Simulation summary

Au2PdMg (P4/mmm)
functional: r2SCAN meta-GGA
imaginary part of the interband dielectric function at 3 eV: 11
imaginary part of the interband dielectric function at 5 eV: 4.9

Al9CaSr2 (R-3m)
functional: r2SCAN meta-GGA
imaginary part of the interband dielectric function at 3 eV: 15
imaginary part of the interband dielectric function at 5 eV: 3.2

Ga2Co2La (I4/mmm)
functional: r2SCAN meta-GGA
imaginary part of the interband dielectric function at 0.5 eV: 43
imaginary part of the interband dielectric function at 0.75 eV: 35
imaginary part of the interband dielectric function at 1 eV: 33
imaginary part of the interband dielectric function at 1.25 eV: 29
imaginary part of the interband dielectric function at 1.5 eV: 32
imaginary part of the interband dielectric function at 2 eV: 17

Y2Pd2Sn (P4/mbm)
functional: r2SCAN meta-GGA
imaginary part of the interband dielectric function at 3 eV: 16
imaginary part of the interband dielectric function at 5 eV: 6.3

Sn4Pd2Ni (R-3m)
functional: r2SCAN meta-GGA
imaginary part of the interband dielectric function at 3 eV: 13
imaginary part of the interband dielectric function at 5 eV: 7.8

Pt3Ca (R-3m)
functional: r2SCAN meta-GGA
imaginary part of the interband dielectric function at 0.5 eV: 71
imaginary part of the interband dielectric function at 0.75 eV: 59
imaginary part of the interband dielectric function at 1 eV: 56
imaginary part of the interband dielectric function at 1.25 eV: 43
imaginary part of the interband dielectric function at 1.5 eV: 35
imaginary part of the interband dielectric function at 2 eV: 22

Hf (Fmm2)
functional: r2SCAN meta-GGA
imaginary part of the interband dielectric function at 0.5 eV: 69
imaginary part of the interband dielectric function at 0.75 eV: 46
imaginary part of the interband dielectric function at 1 eV: 46
imaginary part of the interband dielectric function at 1.25 eV: 34
imaginary part of the interband dielectric function at 1.5 eV: 23
imaginary part of the interband dielectric function at 2 eV: 17

Sr3Au3Ge2 (Cmcm)
functional: r2SCAN meta-GGA
imaginary part of the interband dielectric function at 3 eV: 6.2
imaginary part of the interband dielectric function at 5 eV: 4.6